{"formula": "Sc4Rh2PtIn", "sg": "No. 166", "xc": "r2SCAN", "wavelength at the reflectance minimum [nm]": 480, "R at the reflectance dip [%]": 30}